{"formula": "Bi substituting for Cu at the Σ9 (221)[1-10] symmetric tilt grain boundary in fcc Cu", "case": "one Bi atom per 0.39 nm² of boundary, pulled along its normal at 0 K with the lateral lattice held, 80-site bicrystal 5.1 Å across at its narrowest with boundaries 12 Å apart", "xc": "r2SCAN", "remark": "not checked against measurements; less sure, as a step didn't converge; the boundary with Bi gave way in part first, so it may depend much on the loading steps", "change in ideal tensile strength relative to the clean grain boundary [%]": -34.6}